Compound & Symmetry & Functional & Result \\
\hline
UPdSn intermetallic & P6$_3$/mmc, no. 194 & r2SCAN & Drude plasma energy ħΩ_p 2.01 eV; r.m.s. Fermi speed 2.68 ×10⁵ m/s; figure of merit ρ$_{0λ}$ 35.5 ×10⁻¹⁶ Ω m²; smallest principal plasma frequency 1.63 eV; largest intraband plasma frequency 2.62 eV; best-axis ρλ 23.0 ×10⁻¹⁶ Ω m² \\
SrAgSn$_2$ intermetallic & Cmcm, no. 63 & r2SCAN & Drude plasma energy ħΩ_p 4.56 eV; r.m.s. Fermi speed 8.41 ×10⁵ m/s; figure of merit ρ$_{0λ}$ 20.9 ×10⁻¹⁶ Ω m²; smallest principal plasma frequency 2.08 eV; largest intraband plasma frequency 5.48 eV; best-axis ρλ 14.8 ×10⁻¹⁶ Ω m² \\
gold antimonide (AuSb$_2$) & P$\bar{3}$m1, no. 164 & r²SCAN+rVV10 & Drude plasma energy ħΩ_p 8.77 eV; r.m.s. Fermi speed 11.7 ×10⁵ m/s; figure of merit ρ$_{0λ}$ 8.10 ×10⁻¹⁶ Ω m²; smallest principal plasma frequency 8.45 eV; largest intraband plasma frequency 8.93 eV; best-axis ρλ 7.95 ×10⁻¹⁶ Ω m² \\
SrRhGa$_4$ intermetallic & Cmcm, no. 63 & r2SCAN & Drude plasma energy ħΩ_p 4.64 eV; r.m.s. Fermi speed 6.35 ×10⁵ m/s; figure of merit ρ$_{0λ}$ 15.4 ×10⁻¹⁶ Ω m²; smallest principal plasma frequency 3.84 eV; largest intraband plasma frequency 5.68 eV; best-axis ρλ 10.2 ×10⁻¹⁶ Ω m² \\
Ca$_4$IrAg intermetallic & C2/c, no. 15 & r2SCAN & Drude plasma energy ħΩ_p 2.83 eV; r.m.s. Fermi speed 4.07 ×10⁵ m/s; figure of merit ρ$_{0λ}$ 26.5 ×10⁻¹⁶ Ω m²; smallest principal plasma frequency 2.52 eV; largest intraband plasma frequency 3.32 eV; best-axis ρλ 19.4 ×10⁻¹⁶ Ω m² \\
titanium tantalum indium carbide (TiTa$_3$In$_2$C$_2$) & P3m1, no. 156 & r2SCAN & Drude plasma energy ħΩ_p 3.57 eV; r.m.s. Fermi speed 4.45 ×10⁵ m/s; figure of merit ρ$_{0λ}$ 19.0 ×10⁻¹⁶ Ω m²; smallest principal plasma frequency 2.25 eV; largest intraband plasma frequency 4.07 eV; best-axis ρλ 14.8 ×10⁻¹⁶ Ω m² \\
SrPd4As6 & C2/c & r2SCAN & Drude plasma energy ħΩ_p 0.51 eV; r.m.s. Fermi speed 2.73 ×10⁵ m/s; figure of merit ρ$_{0λ}$ 557 ×10⁻¹⁶ Ω m²; smallest principal plasma frequency 0.39 eV; largest intraband plasma frequency 0.67 eV; best-axis ρλ 378 ×10⁻¹⁶ Ω m² \\
Ce2Re2Si2C & C2/m & r2SCAN & Drude plasma energy ħΩ_p 2.12 eV; r.m.s. Fermi speed 2.15 ×10⁵ m/s; figure of merit ρ$_{0λ}$ 29.1 ×10⁻¹⁶ Ω m²; smallest principal plasma frequency 1.26 eV; largest intraband plasma frequency 2.85 eV; best-axis ρλ 19.4 ×10⁻¹⁶ Ω m² \\
TaCoGa$_5$ intermetallic & P4/mmm, no. 123 & r2SCAN & Drude plasma energy ħΩ_p 4.82 eV; r.m.s. Fermi speed 6.04 ×10⁵ m/s; figure of merit ρ$_{0λ}$ 14.1 ×10⁻¹⁶ Ω m²; smallest principal plasma frequency 3.13 eV; largest intraband plasma frequency 5.47 eV; best-axis ρλ 11.2 ×10⁻¹⁶ Ω m² \\
yttrium aluminum silicide (Y$_2$AlSi$_2$) & Immm, no. 71 & r2SCAN & Drude plasma energy ħΩ_p 4.01 eV; r.m.s. Fermi speed 5.20 ×10⁵ m/s; figure of merit ρ$_{0λ}$ 17.7 ×10⁻¹⁶ Ω m²; smallest principal plasma frequency 3.11 eV; largest intraband plasma frequency 5.10 eV; best-axis ρλ 11.8 ×10⁻¹⁶ Ω m² \\
NiPd5Se8 & F-43m & r2SCAN & Drude plasma energy ħΩ_p 2.96 eV; r.m.s. Fermi speed 3.57 ×10⁵ m/s; figure of merit ρ$_{0λ}$ 20.9 ×10⁻¹⁶ Ω m² \\
In$_2$Cu$_2$Rh$_2$ZrHf & P$\bar{4}$m2, no. 115 & r2SCAN & Drude plasma energy ħΩ_p 4.07 eV; r.m.s. Fermi speed 4.21 ×10⁵ m/s; figure of merit ρ$_{0λ}$ 12.8 ×10⁻¹⁶ Ω m²; smallest principal plasma frequency 4.05 eV; largest intraband plasma frequency 4.11 eV; best-axis ρλ 12.8 ×10⁻¹⁶ Ω m² \\